compound  space group  theory  minimum distance between any two atoms [angstrom]
Ca2 Co1 O6 Te1  P21/c, no. 14  DFT-HSE06  1.919